compound & space group & method & bulk modulus B0 [GPa] \\
\hline
rhombohedral CdZn3Se3Te & R3m, rhombohedral & PET-MAD-S 1.6 (machine-learned potential) & 53 \\
cubic CuNiP & F-43m, cubic & DFT-PBEsol & 174 \\
monoclinic CdZn4Se4Te & Cm, monoclinic & PET-OMAD-S (machine-learned potential) & 56 \\
CaTa2O6 & P-31m & DFT (LDA) & 123 \\
Ni2CuAl2 & P3m1 & PET-OMat-S (machine-learned potential) & 134 \\
monoclinic AuGaS2 & Cc, monoclinic & DFT (LDA) & 44 \\
cubic TiRu2 & Fd-3m, cubic & DFT-HSE06 & 259 \\
tetragonal TaTiCo6 & P4/mmm, tetragonal & DFT-PBEsol & 257 \\